DFT results

rock-salt SnSe in Fm-3m, #225, Re substitutional on Sn, substituted fraction x = 1/16; vdW-DF2 (remark: doubtful: the moment doesn't fit the electron count, so bands are partly filled on this k-mesh); net spin moment of the cell: 4.335 μB; largest spin moment on one atom: 2.617 μB
CoNi₉Pd₂ in P4/mmm, neutral Ni vacancy (V(Ni)) (site 2 of 4), 48-atom cell; r²SCAN+rVV10 (remark: doubtful); net spin moment of the cell: 38.11 μB
BiScTe₃, neutral Sc vacancy (V(Sc)) in a sheet, 35-atom cell; WC (remark: doubtful: the moment doesn't fit the electron count, so bands are partly filled on this k-mesh); net spin moment of the cell: 2.279 μB; largest spin moment on one atom: 0.472 μB
tetragonal O₃SrTi in I4/mcm, Lu incorporated on the Sr sublattice (Lu(Sr)), 1 in 8; GGA-PBEsol (remark: doubtful); net spin moment of the cell: 0.310 μB; largest spin moment on one atom: 0.030 μB
AlGa₂In₃N₆ in R3, Cd incorporated on the Ga sublattice (Cd(Ga)) (site 1 of 2), 1 in 4; GGA-PBEsol (remark: doubtful); net spin moment of the cell: 0.243 μB; largest spin moment on one atom: 0.034 μB
Cu₂F₂SSeSr₂ in P4mm, neutral antisite Cu on the Se sublattice (Cu(Se)), 32-atom cell; r²SCAN (remark: doubtful); net spin moment of the cell: 1 μB
CCdN₂ in R3̄m, Ti incorporated on the Cd sublattice (Ti(Cd)), 1 in 16; GGA-PBEsol; net spin moment of the cell: 1.969 μB; largest spin moment on one atom: 1.052 μB
rhombohedral Al4C3 in R-3m, W substituting for Al (4-fold site), 1 in 28; MGGAC; net spin moment of the cell: 1.022 μB; largest spin moment on one atom: 0.687 μB
stannite Cu₂GeS₄Zn in I4̄2m, Nb incorporated on the Ge sublattice (Nb(Ge)), 1 in 5; PBEsol+SOC; net spin moment of the cell: 0.979 μB; largest spin moment on one atom: 0.610 μB; largest orbital moment on one atom, in size: 0.003 μB
Hf4ZrS10 in P-3m1, Ta substituting for Hf (site 2 of 2), 1 in 12; HSE06+D3(BJ) (remark: doubtful); net spin moment of the cell: 0.500 μB; largest spin moment on one atom: 0.214 μB
GdTaO4 in P2/c, Ru substituting for Ta, 1 in 4; GGA-PBEsol; net spin moment of the cell: 31 μB; largest spin moment on one atom: 6.885 μB
TaIrZn2 in F-43m, Ni substituting for Zn (next to 4 Ir and 4 Zn), 1 in 16; r²SCAN (remark: doubtful: the moment doesn't fit the electron count, so bands are partly filled on this k-mesh); net spin moment of the cell: 1.406 μB; largest spin moment on one atom: 0.558 μB
BBr₂O₃RbZn₂ in R32, neutral antisite Zn on the Br sublattice (Zn(Br)), 36-atom cell; GGA-PBEsol; net spin moment of the cell: 1 μB; largest spin moment on one atom: 0.144 μB
Al₂Ca₂O₅ in Ima2, Ti incorporated on the Al sublattice (Ti(Al)) (4-fold site), 1 in 8; GGA-PBEsol; net spin moment of the cell: 1 μB; largest spin moment on one atom: 0.527 μB
CuGa3As2Se2 in P-4m2, Co substituting for Cu, 1 in 4; r²SCAN (remark: doubtful: the moment doesn't fit the electron count, so bands are partly filled on this k-mesh); net spin moment of the cell: 2.358 μB; largest spin moment on one atom: 2.052 μB
Sr3SbBr3 in Pm-3m, neutral Sb-on-Br antisite, 28-atom cell; AM05 (remark: doubtful: the moment doesn't fit the electron count, so bands are partly filled on this k-mesh); net spin moment of the cell: 1.848 μB; largest spin moment on one atom: 0.460 μB
Bi₂FeInO₆ in R3, neutral O vacancy (V(O)) (4-fold site), 30-atom cell; WC; net spin moment of the cell: 15 μB; largest spin moment on one atom: 3.931 μB
AuCo₄Ti in F4̄3m, Pt incorporated on the Au sublattice (Pt(Au)), 1 in 4; r²SCAN (remark: doubtful: two programs disagree under PBEsol); net spin moment of the cell: 23.34 μB
MgO₂Zn in Pm, N incorporated on the O sublattice (N(O)) (site 2 of 6), 1 in 16; LDA; net spin moment of the cell: 1 μB; largest spin moment on one atom: 0.759 μB
Cl₄MnRb₂ in I4/mmm, O incorporated on the Cl sublattice (O(Cl)) (next to 1 Mn), 1 in 16; r²SCAN; net spin moment of the cell: 1 μB; largest spin moment on one atom: 4.504 μB
delafossite CuInO₂ in R3̄m, Ca incorporated on the In sublattice (Ca(In)), 1 in 7; r²SCAN; net spin moment of the cell: 1 μB; largest spin moment on one atom: 0.133 μB
Cs2LiMnH6 in P-3m1, O substituting for H, 8.33% O; TASK; net spin moment of the cell: 5 μB; largest spin moment on one atom: 3.059 μB
scheelite-type CaO₄W, Mn incorporated on the Ca sublattice (Mn(Ca)), 12.5% Mn; AM05+U; net spin moment of the cell: 4.999 μB; largest spin moment on one atom: 4.679 μB
pyrite-type O₂Sn in Pa3̄, W incorporated on the Sn sublattice (W(Sn)), 1 in 8; vdW-DF2 (remark: doubtful: the moment doesn't fit the electron count, so bands are partly filled on this k-mesh); net spin moment of the cell: 1 μB; largest spin moment on one atom: 0.602 μB
Ga3PAs2 in P3m1, neutral As vacancy (site 1 of 4), 36-atom cell; r²SCAN (remark: doubtful); net spin moment of the cell: 1 μB; largest spin moment on one atom: 0.124 μB
Ag₃Pt in Pm3̄m, Co incorporated on the Pt sublattice (Co(Pt)), 1 in 8; r²SCAN; net spin moment of the cell: 1.936 μB; largest spin moment on one atom: 2.045 μB
CdSe in Pmmn, P substituting for Se (site 1 of 2), 1 in 12; r²SCAN (remark: doubtful); net spin moment of the cell: 0.371 μB; largest spin moment on one atom: 0.095 μB
Cu₂NiPd₃ in P4/mmm, neutral N at an interstitial site (Nᵢ), 24-atom cell; HSE; net spin moment of the cell: 2.736 μB; largest spin moment on one atom: 1.311 μB
CrLiO₄Rb in P31c, F incorporated on the O sublattice (F(O)) (5-fold site), 4.17% F; MS0; net spin moment of the cell: 0.998 μB; largest spin moment on one atom: 0.957 μB
Hf4Cr2CN5 in P-3m1, neutral Hf vacancy (next to 3 C and 3 N), 48-atom cell; HSE; net spin moment of the cell: 22.02 μB; largest spin moment on one atom: 2.894 μB
MgCd3Zn4O8 in Pm, N substituting for O (site 8 of 8), 1 in 16; r²SCAN; net spin moment of the cell: 1 μB; largest spin moment on one atom: 0.607 μB
L12 CrPt3 in Pm-3m, In substituting for Cr, 1 in 8; EV93 (remark: doubtful); net spin moment of the cell: 19.12 μB